Calculated properties

compound & system & method & remark & H–Br separation at the saddle point for the bond that forms [angstrom] & Mo–H separation at the saddle point for the bond that forms [angstrom] & H-H distance at the transition state, for a bond that the reaction breaks [angstrom] & d_TS(Mo–Br) of the bond cleaved in the reaction [angstrom] & TS imaginary frequency (lower bound) [cm^-1] & ZPE contribution to the energy of the transition state measured from the separated reactants [eV] \\
\hline
hydroxylated monoclinic ZrO2(-111) (4.5 bridging OH per nm²) bearing the product of O-H* + MoO2Br2 → O-MoO2Br* + HBr & reaction MoO2Br* + H2 → MoHO2* + HBr, 1.33 nm² cell & r2SCAN+rVV10 & the reference surface relaxed to a lower form & 1.74 & 1.89 & 0.98 & 3.40 & 189 & 0.07 \\